| Formula | System | Functional | Central atom–ligand distance d(Se–H) [Å] | Distance between Se and O [Å] | Angle between the Se–H and Se–O bonds [degrees] |
|---|---|---|---|---|---|
| gaseous SeH(OSiMe3)⁻ | doublet, anion of: hydrido(trimethylsiloxo)selenium | ωB97X-D3(BJ) | 1.463 | 2.436 | 81 |